Relaxed structures from a DFT study of these cases:
- C on O's site with added H near the interface of amorphous Al2O3 on β-Ga2O3(-201)
- C on O's site near the interface of amorphous Al2O3 on β-Ga2O3(-201)

They can include metastable forms and reference structures, such as a clean host or a free molecule. Learned potentials proposed many of the starting structures, and made any amorphous part.

A periodic cell (Al48CGa60HO161, charge -1), relaxed in r2SCAN:
271
Lattice="10.5862 0 0 0.3246 10.5813 0 0 0 25.3893" pbc="T T T"
Al 0.479 9.938 0.023
Ga 5.982 8.678 0.115
Ga 3.687 6.654 0.223
Ga 9.885 2.255 0.342
Ga 7.835 0.146 0.408
Ga 1.696 4.235 0.447
O 3.384 4.853 0.828
O 5.457 6.937 0.777
O 7.617 9.076 1.024
O 0.986 2.672 1.084
O 0.412 5.52 1.07
O 4.774 9.952 1.096
O 9.601 0.468 1.17
O 3.885 1.911 1.237
O 6.201 4.025 1.169
O 8.397 6.132 1.152
O 6.658 1.434 1.262
O 2.612 7.693 1.278
O 10.494 8.491 1.301
O 1.855 10.428 1.309
O 8.79 3.386 1.384
Ga 6.448 5.877 2.028
Ga 4.338 3.757 2.095
Ga 2.076 1.597 2.23
Ga 1.04 7.186 2.248
Ga 8.691 8.019 2.178
Ga 3.216 9.273 2.165
Ga 5.063 0.788 2.424
Ga 7.262 2.893 2.491
Ga 9.369 4.945 2.476
Ga 10.838 10.107 2.624
O 4.93 5.309 3.135
O 7.115 7.357 3.144
O 2.754 3.208 3.164
O 3.307 0.38 3.292
O 5.493 2.523 3.334
O 9.884 6.713 3.252
O 7.656 4.637 3.355
O 2.068 6.022 3.42
O 4.285 8.176 3.401
O 1.478 8.826 3.403
O 9.251 9.444 3.441
O 0.624 1.073 3.48
O 10.515 3.917 3.548
O 6.453 10.243 3.494
O 8.327 1.754 3.583
Ga 3.772 6.494 3.97
Ga 5.98 8.526 4.015
Ga 1.647 4.354 4.077
Ga 7.787 0.094 4.152
Ga 10.005 2.258 4.152
Ga 9.718 6.885 5.129
Ga 3.154 0.523 5.157
Ga 5.338 2.655 5.2
Ga 7.527 4.772 5.212
Ga 1.341 8.957 5.25
O 4.863 0.956 5.689
O 7.045 3.078 5.725
O 9.24 5.202 5.703
O 0.817 7.275 5.724
O 3.035 9.424 5.721
O 4.18 3.849 5.933
O 1.457 4.49 5.932
O 6.365 5.961 5.935
O 3.63 6.607 5.864
O 8.563 8.059 5.924
O 5.826 8.702 5.884
O 7.646 0.26 5.981
O 2.022 1.722 5.955
O 9.838 2.393 5.988
O 10.741 10.173 5.953
Ga 4.049 8.348 6.939
Ga 0.456 1.137 6.986
Ga 8.062 2.03 7.007
Ga 2.639 3.254 6.989
Ga 10.25 4.149 6.99
Ga 4.813 5.382 6.96
Ga 1.852 6.238 6.963
Ga 7.01 7.489 6.958
Ga 9.188 9.59 6.981
Ga 6.209 10.483 6.962
O 2.466 7.79 7.944
O 4.657 9.897 7.934
O 9.264 0.774 7.984
O 6.499 1.448 7.98
O 0.873 2.906 7.991
O 8.684 3.582 7.987
O 3.059 5.028 7.984
O 0.298 5.672 7.998
O 5.226 7.121 7.972
O 7.412 9.224 7.962
O 1.494 0.046 8.169
O 3.695 2.184 8.195
O 5.858 4.306 8.203
O 8.052 6.415 8.185
O 10.219 8.526 8.211
Ga 3.184 0.5 8.75
Ga 5.369 2.636 8.818
Ga 7.537 4.763 8.814
Ga 9.727 6.856 8.811
Ga 1.327 8.968 8.794
Ga 9.114 0.923 9.848
Ga 7.254 9.35 9.828
Ga 0.714 3.046 9.864
Ga 2.914 5.157 9.861
Ga 5.096 7.248 9.856
O 0.226 1.352 10.358
O 2.43 3.467 10.375
O 4.615 5.567 10.416
O 6.8 7.668 10.381
O 8.917 9.839 10.422
O 6.027 10.553 10.466
O 2.975 0.616 10.574
O 7.962 2.16 10.559
O 10.139 4.251 10.619
O 3.888 8.432 10.563
O 1.145 9.103 10.643
O 5.269 2.748 10.678
O 7.429 4.925 10.662
O 1.749 6.341 10.651
O 9.6 7.013 10.666
Ga 1.213 0.287 11.649
Ga 6.438 1.421 11.553
Ga 4.522 9.985 11.587
Ga 3.414 2.397 11.657
Ga 8.581 3.668 11.67
Ga 5.645 4.534 11.726
Ga 0.177 5.774 11.683
Ga 7.814 6.654 11.729
Ga 2.367 7.882 11.663
Ga 9.973 8.776 11.712
O 4.391 1.101 12.634
O 1.825 1.835 12.575
O 4.058 3.945 12.641
O 10.524 10.364 12.625
O 6.239 6.108 12.673
O 8.415 8.198 12.665
O 2.775 9.597 12.659
O 6.925 3.535 12.795
O 1.211 4.672 12.844
O 9.094 5.461 12.801
O 0.636 7.559 12.784
O 5.557 8.867 12.771
O 9.604 2.601 12.851
O 3.388 6.833 12.93
C 6.994 0.747 13.253
Ga 8.903 0.943 13.354
Ga 0.704 2.993 13.395
Ga 2.889 5.135 13.403
Ga 7.242 9.446 13.367
Ga 5.084 7.263 13.483
Al 4.948 1.111 14.307
Al 2.9 9.738 14.419
Al 6.955 3.529 14.543
Al 9.186 5.501 14.62
Al 0.633 7.644 14.59
O 4.574 10.144 14.937
O 0.241 5.981 15.127
O 2.252 8.231 15.14
O 1.403 0.23 15.154
O 0.812 2.889 15.228
O 8.608 3.876 15.157
O 5.697 4.621 15.244
O 2.877 5.044 15.216
O 9.17 0.99 15.251
O 3.683 2.287 15.271
O 5.339 7.382 15.323
O 7.338 9.389 15.315
O 6.262 2.003 15.428
O 8.065 6.66 15.365
O 10.084 8.745 15.408
Al 2.031 1.712 15.926
Al 4.088 3.921 16.007
Al 6.47 6.151 16.021
Al 7.481 0.544 16.093
Al 5.637 9.04 16.158
Al 10.626 10.347 16.153
H 5.836 2.292 16.275
Al 9.743 2.67 16.255
Al 1.415 5.155 16.43
Al 8.545 8.272 16.403
Al 2.429 8.298 16.936
O 5.763 0.087 17.107
O 0.19 1.346 17.151
O 8.111 2.167 17.228
O 10.573 4.16 17.2
O 1.593 6.774 17.344
O 6.774 7.963 17.344
O 4.026 9.047 17.26
O 8.826 10.122 17.252
O 2.763 4.18 17.387
O 6.99 5.208 17.442
O 2.717 1.051 17.518
O 1.147 9.44 17.456
O 5.19 3.418 17.619
O 9.389 7.175 17.709
Al 4.185 0.132 17.91
Al 7.094 3.394 18.167
Al 1.195 0.424 18.263
Al 8.277 5.946 18.375
Al 3.917 4.075 18.68
Al 0.407 7.429 18.68
Al 7.875 0.582 18.768
Al 10.303 4.11 18.924
O 8.555 4.266 19.028
Al 6.688 8.268 19.105
O 6.678 1.921 19.227
O 4.256 5.534 19.633
O 0.203 5.748 19.56
O 2.164 7.894 19.639
O 4.418 0.43 19.672
O 7.546 6.808 19.732
O 4.982 8.326 19.71
O 7.603 9.644 19.672
O 1.232 0.174 19.943
O 9.193 0.692 19.895
O 0.532 2.874 19.868
O 10.36 8.585 19.919
O 3.552 2.934 19.987
Al 3.673 7.148 20.085
Al 5.258 2.048 20.299
Al 2.008 3.067 20.82
Al 1.284 9.107 20.843
Al 9.1 9.618 20.835
Al 4.454 9.693 20.79
Al 10.585 1.275 20.886
O 5.866 3.71 20.992
Al 5.082 5.287 21.338
Al 0.385 5.82 21.306
Al 8.04 6.499 21.4
O 1.723 4.656 21.675
O 9.295 5.242 21.845
O 4.135 6.846 21.781
O 2.958 9.427 21.774
O 8.687 8.042 21.922
O 10.652 10.247 21.914
O 5.422 1.47 22
O 1.633 1.824 21.957
O 0.946 7.322 22.01
O 6.457 6.234 22.077
O 5.59 9.307 22.079
O 9.544 2.216 22.237
O 8.181 10.556 22.309
Al 6.199 0.062 22.746
Al 5.65 3.133 22.779
O 4.333 4.408 22.776
Al 5.521 7.635 22.818
Al 8.932 3.737 22.897
Al 9.301 0.644 23.199
Al 2.691 4.754 23.182
O 7.235 3.71 23.506
Al 3.133 9.412 23.561
Al 1.769 1.718 23.682
Al 1.008 7.37 23.739
Al 8.657 8.292 23.669
O 6.948 7.958 23.992
O 3.086 0.531 24.109
O 2.091 3.405 24.161
O 2.228 6.133 24.218
O 9.893 7.039 24.241
O 4.3 8.158 24.179
O 1.555 8.953 24.265
O 0.266 1.025 24.357
O 5.309 2.423 24.424
O 9.79 4.144 24.414
O 9.442 9.727 24.394
O 6.231 10.495 24.503
O 8.28 1.666 24.672
Al 4.522 0.975 25.152
Al 6.858 2.891 25.167
Al 9.601 5.657 25.297

A periodic cell (Al48CGa60HO161, charge -1), relaxed in r2SCAN:
271
Lattice="10.5862 0 0 0.3246 10.5813 0 0 0 25.3893" pbc="T T T"
Al 0.475 9.941 0.02
Ga 5.98 8.681 0.116
Ga 3.687 6.659 0.214
Ga 9.885 2.258 0.338
Ga 7.832 0.147 0.404
Ga 1.694 4.239 0.442
O 3.381 4.858 0.83
O 5.456 6.939 0.781
O 7.612 9.081 1.033
O 0.985 2.677 1.088
O 0.407 5.522 1.069
O 4.773 9.953 1.099
O 9.599 0.47 1.172
O 3.885 1.913 1.237
O 6.204 4.025 1.167
O 8.395 6.134 1.151
O 6.657 1.433 1.267
O 2.615 7.693 1.278
O 10.494 8.492 1.301
O 1.856 10.43 1.308
O 8.798 3.386 1.39
Ga 6.452 5.878 2.022
Ga 4.34 3.759 2.088
Ga 2.079 1.599 2.225
Ga 1.041 7.185 2.239
Ga 8.693 8.02 2.173
Ga 3.218 9.274 2.16
Ga 5.069 0.787 2.418
Ga 7.265 2.893 2.485
Ga 9.374 4.945 2.469
Ga 10.842 10.107 2.62
O 4.936 5.307 3.134
O 7.122 7.354 3.147
O 2.762 3.206 3.165
O 9.889 6.713 3.247
O 3.313 0.381 3.291
O 5.497 2.523 3.332
O 7.662 4.635 3.353
O 2.07 6.024 3.417
O 4.288 8.179 3.402
O 1.485 8.827 3.398
O 9.259 9.44 3.445
O 0.63 1.072 3.48
O 10.518 3.921 3.549
O 6.454 10.245 3.501
O 8.328 1.755 3.584
Ga 3.777 6.494 3.958
Ga 5.985 8.525 4.01
Ga 7.793 0.092 4.147
Ga 10.008 2.258 4.141
Ga 1.652 4.355 4.066
Ga 9.729 6.884 5.119
Ga 3.169 0.518 5.152
Ga 5.351 2.65 5.192
Ga 7.538 4.767 5.206
Ga 1.357 8.952 5.242
O 4.874 0.955 5.696
O 7.054 3.075 5.729
O 9.249 5.203 5.699
O 0.827 7.273 5.72
O 3.047 9.422 5.723
O 4.197 3.841 5.94
O 1.47 4.487 5.925
O 6.381 5.955 5.938
O 3.643 6.605 5.857
O 8.579 8.053 5.927
O 5.841 8.696 5.884
O 7.663 0.254 5.98
O 2.039 1.715 5.958
O 9.85 2.387 5.98
O 10.763 10.164 5.958
Ga 1.865 6.236 6.95
Ga 4.065 8.341 6.933
Ga 0.476 1.129 6.98
Ga 8.082 2.024 6.998
Ga 2.65 3.252 6.981
Ga 10.261 4.148 6.972
Ga 4.828 5.38 6.953
Ga 7.029 7.48 6.958
Ga 9.209 9.581 6.978
Ga 6.228 10.471 6.952
O 2.482 7.783 7.942
O 4.673 9.888 7.931
O 9.29 0.768 7.975
O 6.52 1.435 7.98
O 0.879 2.902 7.975
O 8.702 3.579 7.977
O 3.075 5.034 7.971
O 0.316 5.664 7.995
O 5.241 7.114 7.97
O 7.428 9.216 7.96
O 1.516 0.047 8.19
O 3.7 2.184 8.202
O 5.875 4.304 8.208
O 8.069 6.41 8.193
O 10.24 8.52 8.215
Ga 3.211 0.491 8.752
Ga 5.385 2.631 8.784
Ga 7.56 4.754 8.82
Ga 9.748 6.848 8.816
Ga 1.348 8.959 8.797
Ga 9.156 0.913 9.834
Ga 0.691 3.068 9.835
Ga 2.92 5.199 9.84
Ga 7.269 9.337 9.822
Ga 5.115 7.225 9.852
O 2.412 3.503 10.316
O 0.262 1.361 10.355
O 4.629 5.548 10.415
O 6.809 7.663 10.385
O 8.932 9.839 10.407
O 6.004 10.529 10.439
O 8.006 2.191 10.492
O 3.88 8.4 10.549
O 3.049 0.638 10.599
O 10.139 4.269 10.611
O 1.747 6.356 10.643
O 1.17 9.115 10.649
O 5.269 2.686 10.667
O 7.431 4.924 10.667
O 9.615 7.017 10.671
Ga 6.546 1.4 11.435
Ga 3.453 2.474 11.496
Ga 4.536 9.91 11.556
Ga 1.204 0.274 11.653
Ga 8.598 3.687 11.699
Ga 0.193 5.773 11.699
Ga 7.831 6.652 11.735
Ga 2.363 7.867 11.688
Ga 9.973 8.774 11.724
Ga 5.68 4.545 11.765
O 1.883 1.838 12.553
O 4.064 3.933 12.595
O 10.526 10.367 12.619
O 6.249 6.122 12.677
O 8.424 8.187 12.667
O 2.798 9.596 12.675
O 9.641 2.575 12.815
O 6.959 3.535 12.801
O 1.246 4.649 12.828
O 9.115 5.449 12.799
O 0.648 7.557 12.793
O 5.542 8.852 12.765
O 4.213 1.11 12.85
O 3.39 6.804 12.937
C 6.977 0.705 13.122
H 3.246 1.182 13.092
Ga 8.876 0.945 13.349
Ga 0.723 2.98 13.405
Ga 2.914 5.1 13.447
Ga 7.234 9.431 13.37
Ga 5.077 7.254 13.502
Al 5.027 1.126 14.495
Al 2.92 9.698 14.463
Al 6.951 3.439 14.579
Al 9.188 5.484 14.632
Al 0.628 7.63 14.612
O 4.594 10.113 14.966
O 1.426 0.226 15.14
O 8.624 3.858 15.15
O 0.253 5.958 15.121
O 9.159 1.002 15.231
O 0.821 2.885 15.226
O 5.7 4.595 15.213
O 2.252 8.203 15.159
O 3.676 2.249 15.325
O 2.918 4.99 15.251
O 8.063 6.661 15.338
O 5.344 7.369 15.329
O 7.322 9.409 15.297
O 6.355 1.961 15.365
O 10.072 8.741 15.399
Al 2.014 1.7 15.967
Al 6.471 6.104 15.963
Al 7.429 0.651 16.128
Al 4.159 3.847 16.071
Al 5.647 9.03 16.181
Al 10.578 10.346 16.159
Al 9.735 2.675 16.254
Al 1.428 5.122 16.448
Al 8.519 8.294 16.397
Al 2.42 8.281 16.965
O 5.754 0.066 17.132
O 0.202 1.338 17.13
O 10.556 4.149 17.201
O 8.816 10.146 17.233
O 8.137 2.165 17.26
O 6.786 7.989 17.347
O 4.013 9.032 17.279
O 2.716 4.144 17.422
O 6.997 5.21 17.396
O 1.579 6.757 17.352
O 2.703 1.027 17.543
O 1.122 9.425 17.454
O 5.16 3.508 17.684
O 9.371 7.181 17.699
Al 4.18 0.126 17.924
Al 7.037 3.389 18.114
Al 1.178 0.403 18.265
Al 8.251 5.951 18.359
Al 3.868 4.108 18.715
Al 0.379 7.426 18.671
Al 7.864 0.605 18.768
Al 10.264 4.111 18.923
O 8.519 4.278 19.021
Al 6.681 8.286 19.104
O 6.653 1.93 19.216
O 0.182 5.75 19.558
O 2.154 7.909 19.636
O 4.403 0.444 19.685
O 4.219 5.557 19.667
O 7.526 6.816 19.722
O 4.977 8.34 19.727
O 7.596 9.658 19.675
O 1.211 0.175 19.947
O 9.18 0.697 19.9
O 0.501 2.881 19.877
O 10.345 8.586 19.917
O 3.53 2.948 20.015
Al 3.658 7.175 20.107
Al 5.243 2.067 20.296
Al 1.98 3.073 20.823
Al 1.269 9.11 20.84
Al 9.087 9.622 20.829
Al 4.446 9.71 20.799
Al 10.569 1.28 20.885
O 5.848 3.724 21.004
Al 5.064 5.301 21.348
Al 0.368 5.824 21.301
Al 8.025 6.5 21.387
O 1.702 4.66 21.683
O 9.28 5.247 21.846
O 4.122 6.866 21.804
O 2.945 9.432 21.776
O 8.674 8.042 21.915
O 10.638 10.247 21.918
O 5.416 1.482 22.001
O 1.614 1.825 21.959
O 0.937 7.325 22.007
O 6.446 6.245 22.078
O 5.572 9.322 22.097
O 9.53 2.217 22.242
O 8.171 10.552 22.317
Al 6.19 0.075 22.748
Al 5.638 3.145 22.778
O 4.324 4.426 22.794
Al 5.515 7.644 22.822
Al 8.922 3.743 22.894
Al 9.293 0.645 23.197
Al 2.677 4.76 23.181
O 7.226 3.716 23.509
Al 3.128 9.414 23.559
Al 1.762 1.719 23.68
Al 1 7.374 23.735
Al 8.649 8.299 23.659
O 6.943 7.964 23.996
O 3.08 0.534 24.11
O 2.084 3.406 24.161
O 2.215 6.135 24.223
O 9.885 7.046 24.238
O 4.294 8.163 24.193
O 1.549 8.955 24.266
O 0.26 1.028 24.36
O 5.301 2.429 24.425
O 9.783 4.146 24.414
O 9.434 9.73 24.398
O 6.23 10.504 24.509
O 8.274 1.671 24.677
Al 4.516 0.98 25.147
Al 6.852 2.894 25.159
Al 9.597 5.663 25.291

A periodic cell (Al48CGa60HO161, charge -1), relaxed in r2SCAN:
271
Lattice="10.5862 0 0 0.3246 10.5813 0 0 0 25.3893" pbc="T T T"
Al 0.458 9.941 0.025
Ga 5.967 8.685 0.122
Ga 3.677 6.662 0.216
Ga 9.876 2.259 0.343
Ga 7.825 0.149 0.414
Ga 1.689 4.239 0.446
O 3.379 4.859 0.82
O 5.448 6.942 0.78
O 7.605 9.079 1.029
O 0.983 2.672 1.081
O 0.399 5.52 1.067
O 4.762 9.956 1.101
O 9.591 0.472 1.173
O 3.879 1.914 1.238
O 6.204 4.025 1.161
O 8.388 6.137 1.158
O 6.65 1.438 1.263
O 2.608 7.697 1.278
O 10.489 8.495 1.301
O 1.849 10.432 1.308
O 8.807 3.392 1.399
Ga 6.456 5.885 2.021
Ga 4.341 3.764 2.089
Ga 2.078 1.602 2.229
Ga 1.041 7.189 2.245
Ga 8.692 8.026 2.178
Ga 3.213 9.277 2.169
Ga 5.067 0.794 2.422
Ga 7.27 2.9 2.486
Ga 9.381 4.949 2.478
Ga 10.844 10.113 2.625
O 4.939 5.311 3.127
O 7.122 7.361 3.145
O 2.763 3.213 3.158
O 3.316 0.385 3.295
O 5.503 2.528 3.332
O 9.898 6.719 3.25
O 7.668 4.641 3.356
O 2.079 6.027 3.417
O 4.295 8.181 3.403
O 1.49 8.832 3.4
O 9.259 9.447 3.443
O 0.631 1.078 3.478
O 6.462 10.249 3.495
O 8.336 1.76 3.583
O 10.53 3.924 3.552
Ga 3.787 6.495 3.964
Ga 5.991 8.531 4.015
Ga 10.015 2.264 4.149
Ga 1.663 4.358 4.075
Ga 7.797 0.1 4.151
Ga 9.758 6.887 5.129
Ga 3.194 0.522 5.161
Ga 5.378 2.653 5.198
Ga 7.565 4.772 5.214
Ga 1.383 8.955 5.248
O 4.904 0.955 5.692
O 7.084 3.077 5.725
O 9.28 5.204 5.698
O 0.861 7.272 5.72
O 3.077 9.422 5.721
O 4.225 3.846 5.942
O 1.5 4.489 5.933
O 6.408 5.965 5.938
O 3.671 6.603 5.862
O 8.607 8.06 5.929
O 5.867 8.703 5.887
O 7.69 0.261 5.983
O 2.064 1.723 5.956
O 9.883 2.392 5.987
O 10.794 10.172 5.961
Ga 4.099 8.349 6.937
Ga 0.509 1.137 6.989
Ga 8.112 2.034 7.007
Ga 2.682 3.253 6.99
Ga 10.298 4.15 6.983
Ga 4.859 5.385 6.958
Ga 1.903 6.235 6.961
Ga 7.058 7.488 6.962
Ga 9.236 9.591 6.979
Ga 6.256 10.484 6.967
O 2.522 7.787 7.938
O 4.703 9.895 7.934
O 9.324 0.777 7.982
O 6.544 1.453 7.975
O 0.924 2.907 7.997
O 8.732 3.595 7.965
O 3.111 5.024 7.99
O 0.35 5.671 7.988
O 5.278 7.124 7.977
O 7.465 9.227 7.968
O 1.556 0.056 8.193
O 3.734 2.18 8.198
O 5.909 4.316 8.203
O 8.097 6.416 8.194
O 10.275 8.525 8.2
Ga 3.251 0.494 8.776
Ga 5.408 2.648 8.789
Ga 7.593 4.756 8.82
Ga 9.781 6.854 8.798
Ga 1.383 8.963 8.777
Ga 9.2 0.937 9.845
Ga 7.332 9.36 9.836
Ga 0.792 3.055 9.872
Ga 2.989 5.15 9.873
Ga 5.167 7.255 9.86
O 0.311 1.357 10.385
O 8.051 2.238 10.443
O 2.509 3.46 10.399
O 4.688 5.572 10.43
O 6.868 7.683 10.402
O 9.015 9.84 10.409
O 6.07 10.558 10.425
O 3.086 0.633 10.617
O 10.217 4.266 10.611
O 1.827 6.345 10.645
O 9.674 7.01 10.65
O 3.984 8.444 10.595
O 1.242 9.09 10.622
O 5.318 2.75 10.657
O 7.483 4.932 10.668
Ga 6.545 1.455 11.425
Ga 1.35 0.287 11.629
Ga 4.631 9.999 11.64
Ga 3.529 2.401 11.69
Ga 8.657 3.671 11.673
Ga 5.716 4.538 11.741
Ga 0.256 5.779 11.684
Ga 7.888 6.638 11.716
Ga 2.447 7.88 11.657
Ga 10.069 8.758 11.683
O 1.953 1.827 12.63
O 10.751 10.282 12.642
O 4.592 1.145 12.727
O 4.13 3.96 12.672
O 6.312 6.104 12.7
O 8.533 8.142 12.674
O 2.869 9.6 12.666
C 7.424 0.564 12.839
O 9.74 2.614 12.811
O 6.965 3.446 12.763
O 1.307 4.697 12.847
O 9.136 5.428 12.776
O 0.689 7.536 12.775
O 5.651 8.895 12.811
O 3.451 6.845 12.941
Ga 9.201 0.91 13.304
Ga 0.818 3.026 13.4
Ga 7.364 9.388 13.362
Ga 2.968 5.157 13.461
Ga 5.142 7.284 13.471
H 6.96 1.091 13.649
Al 2.792 9.746 14.43
Al 4.627 1.234 14.51
Al 6.867 3.439 14.54
Al 9.131 5.5 14.598
Al 0.559 7.652 14.585
O 4.445 10.168 14.967
O 6.222 1.848 15.102
O 8.532 3.886 15.109
O 10.768 5.986 15.118
O 1.303 0.256 15.16
O 9.115 1.03 15.207
O 0.739 2.942 15.232
O 5.641 4.578 15.225
O 2.164 8.245 15.15
O 2.87 5.063 15.272
O 8.006 6.681 15.324
O 5.309 7.389 15.32
O 7.253 9.473 15.271
O 3.498 2.333 15.365
O 9.993 8.767 15.392
Al 6.42 6.108 15.945
Al 1.847 1.732 16.023
Al 7.307 0.673 16.113
Al 4.057 3.915 16.101
Al 9.634 2.719 16.202
Al 5.569 9.065 16.154
Al 10.501 10.372 16.158
Al 1.346 5.161 16.439
Al 8.451 8.311 16.397
Al 2.343 8.314 16.948
O 5.66 0.118 17.096
O 0.128 1.386 17.139
O 7.98 2.232 17.121
O 10.469 4.185 17.189
O 8.729 10.201 17.23
O 1.507 6.79 17.347
O 6.736 8.053 17.338
O 3.946 9.049 17.271
O 2.638 4.185 17.44
O 6.923 5.248 17.403
O 1.038 9.452 17.458
O 2.615 1.04 17.557
O 5.085 3.521 17.675
O 9.306 7.205 17.698
Al 4.096 0.139 17.92
Al 6.966 3.412 18.098
Al 1.089 0.42 18.282
Al 8.205 5.956 18.356
Al 3.802 4.121 18.726
Al 0.32 7.441 18.671
Al 7.79 0.571 18.789
Al 10.209 4.115 18.915
O 8.457 4.27 19
Al 6.626 8.284 19.102
O 6.609 1.93 19.189
O 10.701 5.759 19.554
O 2.1 7.914 19.64
O 4.357 0.449 19.677
O 4.17 5.565 19.669
O 7.479 6.818 19.72
O 4.924 8.345 19.721
O 7.539 9.651 19.692
O 9.13 0.701 19.887
O 0.451 2.888 19.87
O 10.293 8.594 19.921
O 1.159 0.18 19.958
O 3.48 2.95 20.013
Al 3.606 7.182 20.113
Al 5.201 2.071 20.287
Al 1.929 3.077 20.823
Al 1.223 9.111 20.848
Al 9.044 9.621 20.847
Al 4.405 9.716 20.798
Al 10.517 1.285 20.892
O 5.806 3.726 20.987
Al 5.024 5.305 21.345
Al 0.323 5.832 21.298
Al 7.983 6.505 21.387
O 1.66 4.668 21.676
O 9.237 5.249 21.84
O 4.083 6.87 21.805
O 2.907 9.436 21.776
O 8.636 8.043 21.921
O 10.591 10.251 21.918
O 5.383 1.483 21.988
O 1.569 1.831 21.959
O 0.896 7.332 22.006
O 6.406 6.246 22.077
O 5.535 9.324 22.091
O 9.489 2.219 22.238
O 8.135 10.56 22.317
Al 6.153 0.077 22.747
Al 5.603 3.144 22.771
O 4.288 4.423 22.783
Al 5.48 7.648 22.825
Al 8.888 3.746 22.894
Al 9.257 0.651 23.208
Al 2.643 4.765 23.174
O 7.192 3.711 23.499
Al 3.1 9.415 23.561
Al 1.736 1.723 23.68
Al 0.973 7.375 23.736
Al 8.621 8.295 23.669
O 6.913 7.966 23.993
O 3.054 0.535 24.108
O 2.059 3.41 24.155
O 2.188 6.138 24.219
O 9.86 7.045 24.241
O 4.265 8.162 24.192
O 1.522 8.956 24.263
O 0.235 1.03 24.358
O 5.272 2.425 24.418
O 9.755 4.149 24.406
O 9.409 9.731 24.399
O 6.2 10.503 24.505
O 8.257 1.674 24.677
Al 4.49 0.975 25.15
Al 6.823 2.886 25.154
Al 9.582 5.659 25.296
